Q: What does DFT-HSE06 give for Hf-site Si (SiHf) in o-hafnium(IV) oxide (space group Pca2_1) (M_tot = 1 μ_B at q = +1, M_tot = 0 μ_B at q = 0) (remark: such values missed their lab check)?
A: The energy of the effective phonon mode at charge +1, 1D configuration coordinate for the +1/0 transition is 28 meV, the ΔE_rel at q = 0, initial geometry q = +1 is 1.78 eV, the Huang–Rhys factor for lattice relaxation after the charge-state change +1 → 0, evaluated in charge state 0 is 56, the energy of the effective phonon mode at charge 0, 1D configuration coordinate for the +1/0 transition is 28 meV and the emission linewidth at 0 K for electron capture by the +1 charge state is 0.58 eV.

Task: estimate the ωB97M-V//ωB97X-D3(BJ) result for the gas-phase formation of Rh(CH3)F5 and Ga(CH3)2F from RhF6 and Ga(CH3)3 via ligand exchange (remark: not checked against measurements; a species has a lower, rearranged form; a species is a high-lying quartet, not what would really form).
Answer: ΔH of reaction at 298 K -220.6 kJ mol⁻¹, Gibbs free energy of reaction at 100 °C and 1 bar -236.4 kJ mol⁻¹, Gibbs free energy of reaction at 200 °C and 1 bar -240.8 kJ mol⁻¹, Gibbs free energy of reaction at 300 °C and 1 bar -245.3 kJ mol⁻¹ and Gibbs free energy of reaction at 400 °C and 1 bar -249.8 kJ mol⁻¹

Task: estimate the harmonic transition-state theory on rev-vdW-DF2 result for the reaction SiH3Cl* → SiH3* + Cl* on Si-terminated tetragonal MoSi2(112) precovered with 3.6 (Cp) per nm² (slab cell with a surface area of 1.65 nm²) (remark: this method missed its lab check on clean surfaces' barriers; the layer rearranges into a higher form than its reference, and a lower one may exist; the barrier may be too high, as the path starts above the reactants' lowest state; the search may have missed a lower arrangement of the layer).
Answer: log10 of the reverse rate constant in s⁻¹ at 300 °C, per site at unit coverages -0.7

Task: estimate the r²SCAN with HSE06 band edges result for Ti-site Co (CoTi) in anatase titanium(IV) oxide (atoms exchanged with reservoirs of the pure elements) (remark: not checked against measurements).
Answer: defect formation energy at mid-gap 7.72 eV and ground-state defect charge for EF − EV = Eg/2 -1 e

Task: estimate the HISS result for a •O=Al2 center near the interface of a-Al2O3 with single-layer MoS2 (1.6 Å into the amorphous Al2O3 from interface 1, total charge 0, reaction: O-H + H′2 → O-H′ + HH′) (remark: one path at one site in one model; an end point may not be fully relaxed; the path dips below its start; not checked against measurements).
Answer: forward energy barrier 1.67 eV and reaction energy 0.00 eV

Task: estimate the PBEsol on rescaled r²SCAN geometries result for interstitial B paired with Ti substituting for Al in aluminium (space group Fm-3m) (supercell with 108 lattice sites) (remark: not checked against measurements; the interaction reaches far, so further shells and periodic images may matter).
Answer: binding energy (most stable structure identified, positive for attraction and negative for repulsion) 0.297 eV

Task: estimate the DFT-HSE06 result for an interstitial W atom (W(i)) in ordered AlSb0.5As0.5 (space group P-4m2) (atomically ordered alloy, each species in equilibrium with its pure elemental phase) (remark: a lower state may be missing; a hybrid suits this metal reservoir poorly; not checked against measurements).
Answer: defect formation energy at mid-gap 3.66 eV, ground-state defect charge for EF − EV = Eg/2 1 e, energy of formation for net charge +2 with the electron chemical potential at the VBM 2.75 eV, energy of formation for net charge +1 with the electron chemical potential at the VBM 2.99 eV and energy of formation for net charge 0 with the electron chemical potential at the VBM 3.88 eV

Task: estimate the DFT-r2SCAN result for Si (Fd-3m) with Be on 1.56% of the Si sites (7.7×10²⁰ cm⁻³) (periodic array of neutral dopants, at the undoped r2SCAN lattice, site symmetry -43m) (remark: not checked against measurements).
Answer: mean NN distance dNN of Be 2.243 Å, shift of Be away from its nominal lattice site 0.00 Å and mean nearest-neighbour distance at the substitution site in the pristine host 2.357 Å